According to DFT-r2SCAN, an In atom (with a share of the trapped electrons; neighbours O at 2.07, 2.14, 2.16 and 2.21 Å; nearest metal Ga at 2.68 Å; 2.1 Å from the defect) at an O vacancy holding one H (charge -1; as H on metal; the missing O was bonded to 1 In and 2 Ga; nearest metals Ga at 1.8 Å, Ga at 1.8 Å, In at 2.1 Å, Ga at 3.6 Å and Ga at 3.6 Å) in amorphous In-Ga-Zn oxide (In:Ga:Zn = 2:3:1) (remark: a learned potential made the glass; it may ionize in a larger cell; metals trap two of the electrons, and in HSE06 such forms are almost never as stable as charge +1) has a number of s electrons gained within the atom's sphere on introducing the defect of 0.09.

According to DFT-r2SCAN, an In atom (with a share of the trapped electrons; neighbours O at 2.13, 2.21, 2.32 and 2.35 Å; nearest metal Zn at 2.89 Å; 3.44 Å from the defect) at an O vacancy holding one H (charge -1; as H on metal; the missing O was bonded to 1 In, 1 Ga and 2 Zn; nearest metals Ga at 1.7 Å, Zn at 2.0 Å, Zn at 2.4 Å, In at 3.1 Å and Ga at 3.2 Å) in InGaZnO₄ (amorphous) (remark: a learned potential made the glass; it may ionize in a larger cell; metals trap two of the electrons, and in HSE06 such forms are almost never as stable as charge +1) has a number of s electrons gained within the atom's sphere on introducing the defect of 0.16.

At the DFT-r2SCAN level, a Ga atom (with a share of the trapped electrons; neighbours O at 1.85, 1.87 and 1.90 Å; nearest metal In at 2.80 Å; 1.52 Å from the defect) at an O vacancy holding one H (charge -1; as H on metal; the missing O was bonded to 2 In and 1 Ga; nearest metals Ga at 1.5 Å, In at 1.7 Å, In at 2.3 Å, Ga at 3.8 Å and In at 3.9 Å) in amorphous InGaZnO_x (In/Ga/Zn molar ratio 2/1/1) (remark: a learned potential made the glass; metals trap two of the electrons, and in HSE06 such forms are almost never as stable as charge +1) shows a number of s electrons gained within the atom's sphere on introducing the defect of 0.05.

At the DFT-r2SCAN level, an In atom (with a share of the trapped electrons; neighbours O at 2.06, 2.18, 2.21 and 2.35 Å; nearest metal In at 2.77 Å; 3.78 Å from the defect) at interstitial H (charge -1; as a hydroxyl; nearest metals Ga at 2.3 Å, Ga at 2.5 Å, In at 2.7 Å, Ga at 2.9 Å and In at 3.1 Å) in amorphous In-Ga oxide (In:Ga = 1:2) (remark: a learned potential made the glass; metals trap two of the electrons, and in HSE06 such forms are almost never as stable as charge +1) shows a number of s electrons gained within the atom's sphere on introducing the defect of 0.11.

At the DFT-r2SCAN level, an In atom (with a share of the trapped electrons; neighbours O at 2.08, 2.16, 2.24 and 2.35 Å; nearest metal Ga at 2.70 Å; 2.13 Å from the defect) at an O vacancy holding one H (charge -1; as H on metal; the missing O was bonded to 3 Ga; nearest metals Ga at 1.4 Å, In at 2.1 Å, Zn at 2.4 Å, Ga at 3.3 Å and Ga at 3.4 Å) in amorphous In-Ga-Zn oxide (In:Ga:Zn = 1:3:2) (remark: a learned potential made the glass; metals trap two of the electrons, and in HSE06 such forms are almost never as stable as charge +1) shows a number of s electrons gained within the atom's sphere on introducing the defect of 0.13.

According to DFT-r2SCAN, an In atom (with a share of the trapped electrons; neighbours O at 2.20, 2.21, 2.31, 2.34 and 2.39 Å; nearest metal Zn at 2.95 Å; 2.98 Å from the defect) at interstitial H (charge -1; as a hydroxyl; nearest metals Zn at 2.4 Å, Zn at 2.4 Å, Zn at 2.5 Å, Ga at 2.8 Å and In at 3.0 Å) in amorphous InGaZnO_x (In/Ga/Zn molar ratio 1/1/2) (remark: a learned potential made the glass; it may ionize in a larger cell; metals trap two of the electrons, and in HSE06 such forms are almost never as stable as charge +1) has a number of s electrons gained within the atom's sphere on introducing the defect of 0.09.

According to DFT-r2SCAN, an In atom (with a share of the trapped electrons; neighbours O at 2.11, 2.19, 2.30 and 2.46 Å; nearest metal In at 2.93 Å; 3.68 Å from the defect) at interstitial H (charge -1; as a hydroxyl; nearest metals Ga at 2.3 Å, In at 2.5 Å, In at 2.7 Å, In at 2.7 Å and In at 2.9 Å) in amorphous In-Ga oxide (In:Ga = 1:1) (remark: a learned potential made the glass; metals trap two of the electrons, and in HSE06 such forms are almost never as stable as charge +1) has a number of s electrons gained within the atom's sphere on introducing the defect of 0.16.

At the DFT-r2SCAN level, a Ga atom (with a share of the trapped electrons; neighbours O at 1.85 and 1.92 Å; H at 1.63 Å; nearest metal Ga at 2.48 Å; 1.35 Å from the defect) at an O vacancy holding one H (charge -1; as H on metal; the missing O was bonded to 3 Ga; nearest metals Ga at 1.3 Å, Ga at 2.0 Å, Ga at 2.4 Å, Ga at 3.0 Å and Ga at 3.5 Å) in gallium zinc oxide (amorphous, 5 Ga per 1 Zn) (remark: a learned potential made the glass; metals trap two of the electrons, and in HSE06 such forms are almost never as stable as charge +1) shows a number of s electrons gained within the atom's sphere on introducing the defect of 0.09.